rhombohedral KPbHS₂ [R3m]; r2SCAN+rVV10; mass per unit volume: 4.29 g/cm³; E_compound − E_competing phases: 93 meV/atom; cohesive energy: 3.23 eV atom⁻¹
Tl2CdSiTe4 [I-42m]; PBEsol; mass per unit volume: 7.26 g/cm³ [measured: density 7.075 g/cm³ (tetragonal, X-ray density)]
trigonal K₂Ge₂Si₂O₇ [P-3m1]; r²SCAN; net magnetic moment μ: 0.00 Bohr magnetons per atom
orthorhombic OF₂ [Pnma]; rev-vdW-DF2; net magnetic moment μ: 0.00 Bohr magnetons per atom